First-principles data

| Compound | Symmetry | System | Theory | Remark | Result |
|---|---|---|---|---|---|
| lone scandium adatom on suspended monolayer 1H-MoSe2 with one Mo vacancy and its entire first Se coordination shell of six atoms also vacant | - | at the relaxed adatom position | r2SCAN+rVV10 | - | Bader partial charge of scandium 1.64 e; Hirshfeld magnetic moment of Sc 0.03 μ_B; total magnetic moment 1 μ_B; shortest scandium–selenium distance 2.56 angstrom; shortest scandium–molybdenum distance 3.04 angstrom |
| Sc single atom + V_Se(top) + V_Se(bottom), same column, in free-standing 1H-WSe2 monolayer | - | at the relaxed adatom position | r2SCAN+rVV10 | - | Bader partial charge of scandium 1.36 e; Hirshfeld magnetic moment of Sc 0.44 μ_B; total magnetic moment 1 μ_B; shortest scandium–tungsten distance 2.72 angstrom; shortest scandium–selenium distance 2.96 angstrom |
| Cu | Fm-3m | Sc_Cu at the unstable stacking fault along the 1/2[1-10] slip path on (110) | r²SCAN | - | Bader charge on Sc at the site closest to the fault plane 1.55 e; shortest interatomic distance from Sc at the site adjacent to the fault plane (closest site) 2.459 angstrom; Bader charge of Sc far from the fault 1.51 e; shortest bond length of Sc in the bulk-like region away from the fault 2.604 angstrom; relaxation volume at a bulk-like site far from the fault plane 9.2 Å3 |
| InP (indium phosphide) | F-43m | Sc_In at the (110) APB, after a lateral shift from the ideal structure, charge state 0 | r²SCAN | - | Bader charge on Sc at the site closest to the fault plane 1.64 e; shortest interatomic distance from Sc at the site adjacent to the fault plane (closest site) 2.517 angstrom; Bader charge of Sc far from the fault 1.74 e; shortest bond length of Sc in the bulk-like region away from the fault 2.556 angstrom; relaxation volume at a bulk-like site far from the fault plane 0.9 Å3 |
| cubic Sc2O3 | - | N substitutional on O (N_O), charge -1, atom: Sc with 1 N at 2.07 Å and 5 O at 2.10 to 2.20 Å, 2.1 Å from the defect | r²SCAN | - | ground-state Bader charge of Sc 2.01 e; shift in the QTAIM atomic charge of Sc from its value in the defect-free crystal -0.06 e |
| one Sc atom on free-standing monolayer 1H-WS2 with two neighbouring empty S columns | - | where it lands | r2SCAN+rVV10 | - | Bader partial charge of scandium 1.48 e; Hirshfeld magnetic moment of Sc 0.10 μ_B; total magnetic moment 1 μ_B; shortest scandium–sulfur distance 2.59 angstrom; shortest scandium–tungsten distance 2.62 angstrom |
| Sc single atom + V_S(top) + V_S(bottom), same column, in free-standing 1H-NbS2 monolayer | - | at the relaxed adatom position | rev-vdW-DF2 | - | Bader partial charge of scandium 1.36 e; Hirshfeld magnetic moment of Sc 0.00 μ_B; total magnetic moment 0 μ_B; shortest scandium–sulfur distance 2.40 angstrom; shortest scandium–niobium distance 2.89 angstrom |
| SiC | P63mc | Sc on Si's site at the stacking fault (4,1) on (0001), 4H polytype, Zhdanov numbers counted towards the Si face, charge -1 | r2SCAN (VASP) | - | Bader charge on Sc at the site closest to the fault plane 1.7 e; minimum Sc–C separation for the site nearest the fault plane 2.101 angstrom; distance of the Sc atom from its nominal position when occupying the site nearest the fault plane 0.01 angstrom; Bader charge of Sc far from the fault 1.7 e; shortest Sc–C bond length far from the fault 2.106 angstrom; off-center displacement of Sc far from the fault 0.07 angstrom |
| an extra Sc atom in amorphous Si3N4 | - | charge +1, mean over cells' lowest sites | r²SCAN | a learned potential made the glass; the guest binds to a flaw of the glass in some cells | Bader partial charge of scandium 1.90 e; total magnetic moment 0 μ_B |
| WSi2 | I4/mmm | Sc on W's site at the stacking fault on (110), with a shift of 1/4[1-11] | r²SCAN | - | Bader charge on Sc at the site closest to the fault plane 1.28 e; shortest interatomic distance from Sc at the site adjacent to the fault plane (closest site) 2.577 angstrom; Bader charge of Sc far from the fault 1.29 e; shortest bond length of Sc in the bulk-like region away from the fault 2.605 angstrom; relaxation volume at a bulk-like site far from the fault plane 6.0 Å3 |
| isolated Sc atom on defective free-standing ML 1T-PtSe2 (one V_Se, upper Se sublayer) | - | adsorption site on approach from below | r2SCAN+rVV10 | - | Bader partial charge of scandium 1.69 e; Hirshfeld magnetic moment of Sc 0.07 μ_B; total magnetic moment 1 μ_B; shortest scandium–selenium distance 2.49 angstrom; shortest scandium–platinum distance 2.57 angstrom |
| ZnO (zinc oxide) | P6_3mc | substitutional Sc on the Zn site at the (10-10) IDB*, in the q = +1 charge state | r²SCAN | - | Bader charge on Sc at the site closest to the fault plane 2.03 e; shortest interatomic distance from Sc at the site adjacent to the fault plane (closest site) 1.984 angstrom; Bader charge of Sc far from the fault 2.03 e; shortest bond length of Sc in the bulk-like region away from the fault 1.987 angstrom |